IrZr2 (I4/mcm, #140), neutral Zr-on-Ir antisite defect (Zr(Ir)), 24-atom supercell, Zr-rich conditions
functional: PET-MAD-S 1.6 (machine-learned potential)
defect formation energy: 1.10 eV

(110) zinc blende aluminum phosphide surface, 3.9 Å thin film
functional: PBEsol
γ_surf: 0.82 J/m2